Simulation summary

r2SCAN-D4//ωB97X-D3(BJ) gives the gas-phase DEA reaction e⁻ + IrH → Ir + H⁻ (remark: not checked against measurements; includes a large, rough spin-orbit shift) a thermochemical onset at 0 K of 2.45 eV. r2SCAN-D4//ωB97X-D3(BJ) gives the gas-phase dissociative ionization e⁻ + GaH(NH3) → Ga(NH3) + H⁺ + 2 e⁻ (remark: not checked against measurements) a thermochemical onset at 0 K of 16.38 eV. ωB97M-V//ωB97X-D3(BJ) gives the gas-phase dissociative ionization e⁻ + GeMe3(SMe) → GeMe2(SMe)⁺ + CH3 + 2 e⁻ (remark: not checked against measurements) a thermochemical onset at 0 K of 9.48 eV. r2SCAN-D4//ωB97X-D3(BJ) predicts that the gas-phase dissociative electron attachment e⁻ + Rh(iPr-amd) → Rh + iPr-amd⁻ (iPr-amd: N,N'-diisopropylacetamidinato) (remark: not checked against measurements; a ground state's spin is unsure; an atom's spin-orbit lowering may be too small) has a thermochemical onset at 0 K of 1.19 eV. CCSD(T)//ωB97X-D3(BJ) gives the gas-phase dissociative ionization e⁻ + PhNHMe → C7H8N⁺ (SMILES C[N]c1ccccc1) + H + 2 e⁻ (parent molecule: N-methylaniline) a thermochemical onset at 0 K of 11.41 eV. r2SCAN-D4//ωB97X-D3(BJ) gives the gas-phase dissociative ionization e⁻ + ZnH(tBu) → ZnH⁺ + tBu + 2 e⁻ (remark: not checked against measurements) a thermochemical onset at 0 K of 10.36 eV. PBE0-D3(BJ)//ωB97X-D3(BJ) predicts that the gas-phase dissociative ionization e⁻ + SeH(SiMe3) → SeH⁺ + SiMe3 + 2 e⁻ (remark: not checked against measurements) has a thermochemical onset at 0 K of 13.25 eV. r2SCAN-D4//ωB97X-D3(BJ) predicts that the ionizing collision of an electron with a free GeF4 molecule producing GeF3 + F⁺ + 2e (remark: not checked against measurements) has a thermochemical onset at 0 K of 22.69 eV. PBE0-D3(BJ)//ωB97X-D3(BJ) gives the gas-phase dissociative electron attachment e⁻ + MeN=CH2 → CH2NCH2 + H⁻ (parent molecule: N-methylmethanimine) (remark: not checked against measurements) a thermochemical onset at 0 K of 2.95 eV. r2SCAN-D4//ωB97X-D3(BJ) gives the gas-phase dissociative electron attachment e⁻ + IrI3 → IrI2 + I⁻ (remark: not checked against measurements; a ground state's spin is unsure) a thermochemical onset at 0 K of -1.52 eV. B2GP-PLYP-D3(BJ)//ωB97X-D3(BJ) gives the gas-phase dissociative electron attachment e⁻ + Ga(CH2tBu)Cl2 → GaCl2 + CH2tBu⁻ (remark: not checked against measurements) a thermochemical onset at 0 K of 3.13 eV. PBE0-D3(BJ)//ωB97X-D3(BJ) predicts that the gas-phase electron-impact dissociative ionization e + CH3I → CH3⁺ + I + 2e has a thermochemical onset at 0 K of 12.36 eV. B2GP-PLYP-D3(BJ)//ωB97X-D3(BJ) predicts that the gas-phase dissociative ionization e⁻ + MnCp(NH2) → Mn(NH2)⁺ + Cp + 2 e⁻ (remark: not checked against measurements) has a thermochemical onset at 0 K of 10.47 eV. r2SCAN-D4//ωB97X-D3(BJ) predicts that the gas-phase dissociative ionization e⁻ + SeMe → Se⁺ + CH3 + 2 e⁻ (remark: not checked against measurements) has a thermochemical onset at 0 K of 12.40 eV. B2GP-PLYP-D3(BJ)//ωB97X-D3(BJ) gives the gas-phase dissociative ionization e⁻ + BH3(NMe3) → BH3⁺ + NMe3 + 2 e⁻ (remark: not checked against measurements) a thermochemical onset at 0 K of 13.33 eV. CCSD(T)//ωB97X-D3(BJ) gives the gas-phase dissociative ionization e⁻ + InMe2(CF3) → InMe(CF3) + CH3⁺ + 2 e⁻ (remark: not checked against measurements) a thermochemical onset at 0 K of 12.54 eV.